Crystal; Space group; Method; Surface energy γ [J m⁻²]
tetragonal BaLa2O2(105) surface; I4/mmm; r2SCAN; 0.5
hexagonal CaAcIn(21-30) surface; P63/mmc; PBEsol; 0.9